Calculated properties

| crystal | symmetry | system | functional | remark | energy of formation [eV] |
|---|---|---|---|---|---|
| AlN3SiSr | P21 | neutral Al(Sr) defect, supercell size: 48 atoms, reference: pure elements | GGA-PBEsol | - | 2.56 |
| Ca2CoO6W | P21/c | neutral V(Co) defect, supercell size: 40 atoms, reference: pure elements | r²SCAN | doubtful | 3.00 |
| B2LaOs2 | Fddd | neutral Xe(i) defect, supercell size: 30 atoms, reference: pure elements | HSE | doubtful: it includes the strain energy of another functional's geometry | 9.95 |
| Ba2Ga4In3Sn | P-4m2 | neutral In(Ga) defect (site 3 of 3), supercell size: 30 atoms, reference: pure elements | r²SCAN | - | 0.05 |
| Pt4Si4Zr3 | Immm | neutral Pt(i) defect, supercell size: 33 atoms, reference: pure elements | HSE | doubtful: it includes the strain energy of another functional's geometry | 2.23 |
| CdPb3Sn3Te7 | P1 | neutral Cd(Te) defect (site 4 of 7), supercell size: 28 atoms, reference: pure elements | SOGGA | doubtful: it includes the strain energy of another functional's geometry | 1.98 |
| Mg2Pd | I41/amd | neutral V(Mg) defect (6-fold site), supercell of 48 atoms, under magnesium-rich conditions | r2SCAN+SOC | doubtful: it includes the strain energy of another functional's geometry | 1.69 |
| CuPd5Sn2 | Pbam | neutral N(i) defect, supercell size: 32 atoms, reference: pure elements | HSE | doubtful: it includes the strain energy of another functional's geometry | 3.62 |
| Al4Ni5Zr | P4/mmm | neutral V(Ni) defect (site 3 of 3), supercell size: 40 atoms, reference: pure elements | TM | doubtful: it includes the strain energy of another functional's geometry | 1.52 |
| AlBNP | R3m | neutral V(P) defect, supercell size: 64 atoms, reference: pure elements | MACE-MPA-0+D3(BJ) (machine-learned potential) | - | 2.99 |
| Ca2Ga3Ir4Zn | P-4m2 | neutral V(Ir) defect (site 2 of 3), supercell size: 40 atoms, reference: pure elements | r2SCAN+D3(BJ) | - | 1.40 |
| Al9Hf2Sc | P4/mmm | neutral Hf(Al) defect (site 3 of 4), supercell size: 24 atoms, reference: pure elements | PET-OMAD-S (machine-learned potential) | - | 0.53 |
| TaTi | P4/mmm | neutral Ti(Ta) defect (8-fold site), supercell of 32 atoms, under titanium-rich conditions | GGA-PBEsol | - | 0.21 |
| KO3Ta | Cmmm | neutral V(K) defect, supercell size: 30 atoms, reference: pure elements | GGA-PBEsol | - | 4.02 |
| Mg2CdHg4Te7 | R3m | neutral Hg vacancy (site 4 of 4), 42-atom cell, from the pure elements | GGA-PBEsol | doubtful: it relaxed to a cell whose proportions differ from the given one's by over 8% | 1.88 |
| CuGa5O8 | F-43m | neutral V(O) defect (next to 1 Cu and 3 Ga), supercell size: 28 atoms, reference: pure elements | SevenNet-l3i5 (machine-learned potential) | - | 3.89 |
| MgZn5S5Se | P3m1 | neutral Se vacancy, 48-atom cell, from the pure elements | HSE | - | 3.78 |
| CrPPt5 | P4/mmm | neutral Cr(Pt) defect (12-fold site), supercell size: 28 atoms, reference: pure elements | SevenNet-l3i5 (machine-learned potential) | - | 0.31 |
| N6Ta3TiW2 | P3m1 | neutral V(W) defect (site 1 of 2), supercell size: 48 atoms, reference: pure elements | r²SCAN | - | -1.99 |
| Mo3Nb5 | P4/mmm | neutral V(Mo) defect (site 2 of 2), supercell of 32 atoms, under niobium-rich conditions | SevenNet-0 (machine-learned potential) | - | 2.06 |
| PdPtS4 | P21/c | neutral Pt(Pd) defect, supercell size: 24 atoms, reference: pure elements | optB88-vdW | doubtful: it includes the strain energy of another functional's geometry | -0.04 |
| Cd8S7Se | Pmm2 | neutral Cd vacancy (site 1 of 6), 32-atom cell, from the pure elements | GGA-PBEsol | - | 3.82 |
| Sc5Ge3 | Fmmm | neutral H interstitial, 32-atom cell, Ge-rich | SevenNet-l3i5 (machine-learned potential) | - | -1.40 |
| Pb5S2Se2Te | Cm | neutral S(Se) defect (site 2 of 2), supercell size: 30 atoms, reference: pure elements | HSE | doubtful: it includes the strain energy of another functional's geometry | 0.16 |